Task: estimate the r²SCAN result for Mn3Cr [P-4m2, #115].
Answer: mean imaginary dielectric constant ε₂ due to interband transitions at wavelengths of 800 to 2500 nm 32

Q: What does r²SCAN give for Zr2MgS4 [P2/m, #10]?
A: The closest Zr–S contact distance is 2.58 angstrom and the closest Mg–S contact distance is 2.59 angstrom.

Q: What does r²SCAN give for Au4GaGe [P2/m]?
A: The spectral width of the hyperbolic regime is 0.00 eV and the mean imaginary dielectric constant ε₂ due to interband transitions at wavelengths of 800 to 2500 nm is 55.

Q: What does r²SCAN+rVV10 give for AuGe4Te5 [I4/mmm, #139]?
A: The abs. cross section per particle volume (small sphere in water, 400–700 nm) is 6.8 μm²/μm³ and the abs. cross section per particle volume (small sphere in water, 700–1350 nm) is 1.4 μm²/μm³.